Task: estimate the r2SCAN+rVV10 result for the reaction Hf* + F* + H2(g) → HfH* + HF(g) at a top Hf atom (originally bonded to already come out onto the surface, 6.3 Å from its site, and has 6 F) on F-terminated m-HfO2(-111) (18.3 F nm⁻²) (rebuilt surface structure, A_cell = 1.31 nm²) (remark: not checked against measurements; the surface has many rebuilt forms, and lower ones may exist; the surface is metastable, as it has a lower form).
Answer: reaction energy of the ligand's uptake 2.26 eV